Simulation summary

According to vdW-DF, HfTi2PdNi3As4 (Pm, monoclinic) (remark: doubtful: it includes the strain energy of another functional's geometry) has an E_f of -0.5 eV per atom.
At the PET-OMat-S+D3(BJ) (machine-learned potential) level, PbBeZn2Se4 (P3m1) shows a mean atomic volume of 24 Å3/atom.
At the r²SCAN level, NiRh7Pd2 (C2) shows a magnetic moment per atom of 0.3 μB/atom.
According to rVV10, C6H10F6N2Si (P2/c, monoclinic) (at 8 GPa) has a directional harmonic mean hole mass ⟨1/mh*⟩⁻¹ of 3.360 mₑ.
According to HSE06, GdCu2 (Imma, orthorhombic) (+1.5% biaxial strain in the (001) plane) has a calculated bandgap of 0.0 eV.
At the PBEsol level, TaNiCo4 (F-43m, cubic) (remark: doubtful) shows a magnetic moment per atom of 0.6 μB/atom.
At the M08-SO level, Na4Li4HfZrO8 (P-1, triclinic) shows a calculated bandgap of 6.9 eV.
At the PET-OMAD-S (machine-learned potential) level, InGeP (P3m1, trigonal) shows a bulk modulus of 51 GPa.
At the r2SCAN+D3(BJ) level, GaB3N4 (Imm2, orthorhombic) (at 8 GPa) shows a mean atomic volume of 9 Å3/atom.
According to revTPSS, Cd3SnS3Te (Amm2, orthorhombic) has a 589 nm reflectivity of 36.19 %, a real part of the complex refractive index at 589 nm of 3.347, an imaginary part of the refractive index at 589 nm of 1.443, a real part of the complex refractive index at 193 nm of 1.419 and an imaginary part of the refractive index at 193 nm of 1.683.
At the r²SCAN level, Co4Pd5PtNi2 (P1) (P1 order with 25% unlike pairs) shows a mass density of 11.34 g/cm^3, a mean nearest-neighbour distance of 2.520 Å, a lattice parameter along the a axis of 5.340 Å, a cell length b of 5.344 Å and a lattice parameter c of 6.893 Å.
According to r²SCAN, Rb2MoOCl5 (I4mm) (on the lattice of K2MoOCl5) has a magnetic moment per atom of 0.1 μB/atom.
According to HSE06, Hf3Co6B3Si2Ge (Fmm2, orthorhombic) (-1.5% biaxial strain in the (001) plane) has a calculated bandgap of 0.0 eV.
At the r²SCAN level, PtCo4Ni3 (P3m1) shows an electronic density of states near the Fermi level (within about 0.2 eV) of 0.990 states/eV per atom, a spin polarisation near the Fermi level of -71.37 %, a polycrystalline shear modulus in the Voigt-Reuss-Hill approximation of 94.47 GPa, a VRH-averaged elastic modulus E of 247.4 GPa, a c11 of 379.9 GPa and a c12 of 162.9 GPa.
According to AM05, BaLi4Sb2 (R-3m, rhombohedral) (+2.25% shear strain between [0001] and [11-20]) has a calculated bandgap of 0.5 eV.
At the r²SCAN level, Ni8In (I4/mmm, tetragonal) (spins alternating (001) planes) shows a magnetic moment per atom of 0.0 μB/atom.
According to HSE06, KCoO2 (P63/mmc, hexagonal) has a calculated minimum direct energy gap of 4.203 eV and a directional harmonic mean hole mass ⟨1/mh*⟩⁻¹ of 2.558 mₑ.
According to PBEsol, Ti2NbAl9 (C2/m, monoclinic) (+3% biaxial strain in the (001) plane) has a mean atomic volume of 16 Å3/atom.
According to PET-OMat-S (machine-learned potential), WRu8 (I4/mmm, tetragonal) has a minimum optical phonon frequency ω_min at the Γ point (imaginary modes negative) of 114.7 cm^-1.
According to r²SCAN, Mg3Pt2In2 (R-3m, rhombohedral) has a bulk modulus of 97 GPa.
At the GAM level, CaSrCrSnO6 (F-43m, cubic) shows an E_f of -1.9 eV per atom.
At the SCAN+rVV10 level, C2H6Zn (P21/c, monoclinic) (at 1 GPa) shows a calculated bandgap of 4.7 eV.
According to LDA, ZrTeFI (R3m, rhombohedral) (R3m order with 55% unlike pairs) (remark: doubtful: it includes the strain energy of another functional's geometry) has an E_f of -2.0 eV per atom.
According to PBEsol+DMFT, KPdF6 (R-3m, rhombohedral) (-1.2% uniaxial strain along [1-100]) has a largest persistent d-electron local moment in the paramagnet of 0.741 μB and a largest instantaneous d-shell magnetic moment of 1.390 μB.